DFT (PBEsol) gives the bcc Nb Σ3[11̄0](554̄)/(1̄1̄8) ATGB (remark: not checked against measurements) a work of separation, W_sep of 4.70 J/m².
r2SCAN meta-GGA gives the Σ11 (441)/(-2-25)[1-10] asymmetric tilt grain boundary in bcc W (remark: not checked against measurements) a work of separation, W_sep of 4.86 J/m².
DFT (PBEsol) gives the Σ73 (830)[001] symmetric tilt grain boundary in fcc Al (remark: not checked against measurements) a work of separation, W_sep of 1.81 J/m².
RPBE predicts that a junction of two fcc Rh(001) electrodes with 6.9 O atoms per nm² between them (lower layer first, close-packed rows parallel) (remark: the same calculation in r2SCAN missed its lab check; an idealized interface; the parted faces rebuild; a lower structure may exist) has a work of separation at the weakest cut of 2.13 J/m².